compound & space group & case & functional & remark & highest phonon wavenumber at q = 0 (without LO–TO splitting) [cm-1] \\
\hline
NiAl$_{2}$ & I4/mmm & shear strain of +2.25% between the [001] and [100] directions & PW91 & without LO-TO splitting & 452 \\